DFT results

| Crystal | Space group | System | Method | Remark | Formation enthalpy [eV] |
|---|---|---|---|---|---|
| Nb6PtGe | Pm-3 | neutral Ge vacancy, 32-atom cell, from the pure elements | rMS-RPBEl | doubtful: it includes the strain energy of another functional's geometry | 3.81 |
| lanthanum tin bismuth telluride La$_{8}$SnBi$_{3}$Te$_{4}$ | No. 166 | neutral Te vacancy defect (VTe) (site 2 of 2), 32-atom cell, from the pure elements | r²SCAN+rVV10 | - | 4.74 |